Simulation summary

According to HSE06, the (010) surface of Cd3ZnS3Se (Cm) (10.2 Å film) has a theoretical min. direct gap of 2.701 eV.

According to PBEsol+D3(BJ), the (010) surface of CdHgZn2Te4 (Cm) (8.8 Å film) has a theoretical min. direct gap of 1.669 eV.

At the HSE06+D3(BJ) level, a 2D form of TiGeTe4 (Cmc2_1) (2 ML) shows a theoretical min. direct gap of 0.969 eV and a directional harmonic mean hole mass ⟨1/m_h*⟩⁻¹ of 0.663 m₀.

According to HSE06, a CdGa2SnO6(001) slab (C2/c) (slab thickness = 11.1 Å) has a theoretical min. direct gap of 2.410 eV.